Within r²SCAN+D3(BJ), a freestanding sheet of SnHf2S5Se (No. 8) (1-layer slab) is found to have an energy of cleavage of 0.30 J m⁻². O substituting for N (site 2 of 4) in Ga5Al2N7 (Imm2) (7.14% O) was studied in r²SCAN+D3(BJ)-ATM, where its calculated width of the largest electronic gap close to E_F equals 2.143 eV and its calculated occupied-unoccupied gap equals 0.000 eV. a (11-20)-oriented ZrHfCN surface (No. 156) (8.0 Å thick layer) was studied in BEEF-vdW, where its work function Φ equals 3.69 eV. InGaAl4P2Sb4 (Cm) was studied in r²SCAN, where its direction-averaged hole mass m_h (harmonic mean) equals 0.197 m_e, its G_VRH equals 35.70 GPa, its VRH Young's modulus equals 89.71 GPa, its ΔE_mix vs. Imm2 GaAl2PSb2 and Imm2 InAl2PSb2 equals 1.121 meV atom⁻¹, its Poisson's ratio (Voigt–Reuss–Hill average) equals 0.257 and its Vickers hardness predicted by an empirical model equals 5.391 GPa.